Simulation summary

Formula & Symmetry & Theory & Result \\
\hline
BaYTe2 & R-3m & r²SCAN+rVV10 & Vzz at the Te nucleus -1.26 ×10²¹ V/m²; Te-site field-gradient asymmetry parameter 0.00 \\
δ-HfN & - & DFT (r2SCAN) & real part of the relative permittivity at 633 nm -17; imaginary relative permittivity (2nk) at 633 nm 1.6 \\
CaSc3Pd4 & R-3m & DFT (r2SCAN) & PDOS(EF) of calcium 3d orbitals per eV per atom of Ca 0.31; PDOS(EF) of scandium 3d orbitals per eV per atom of Sc 0.70; PDOS(EF) of palladium 4d orbitals per eV per atom of Pd 0.14 \\
Ca2Cu7Al3 & P2/m & DFT (r2SCAN) & bare plasma frequency ωpl 5.76 eV; root-mean-square Fermi velocity 6.71 ×10⁵ m/s; electrical resistivity times electron MFP 10.9 ×10⁻¹⁶ Ω m²; minimum plasma frequency 4.88 eV; Drude plasma energy (maximum over directions) 6.68 eV; resistivity × MFP along the best axis 8.41 ×10⁻¹⁶ Ω m² \\